We ran r²SCAN on neutral V_Nb in SrNb8O14 (Pbam) (8i site at (0.13, 0.58, 0.23), Nb-rich conditions) and found that its defect formation enthalpy ΔH_f is 3.7 eV.
When a neutral O vacancy in Bi3SbO7 (P-1) (site 2i at 0.27 0.05 0.94, O-rich) is calculated with r²SCAN, the defect formation enthalpy ΔH_f is 3.0 eV.
We ran r2SCAN+rVV10 on neutral V_Bi in La2Bi (I4/mmm) (Bi-rich) and found that its defect formation enthalpy ΔH_f is 4.3 eV.
When neutral V_P in Ca2CdP2 (Cmc21) (lattice site 4a (0 0.18 0.76), μ_P at the P-rich limit) is calculated with r²SCAN, the defect formation enthalpy ΔH_f is 2.9 eV.